First-principles data

When ordered Ba0.5Sr0.5Dy2O4 [No. 26] is calculated with r2SCAN, the volume per atom is 15.1 Å³ per atom.

We ran HSE06 on ordered ZnTe0.5S0.5 [No. 115] and found that its volume per atom is 24.2 Å³ per atom.

When Mg3V4(PO4)6 [P-1] is calculated with r²SCAN+U, the volume per atom is 11.0 Å³ per atom.

When ScIn2Cl5 [No. 62] is calculated with r²SCAN+rVV10, the volume per atom is 27.3 Å³ per atom.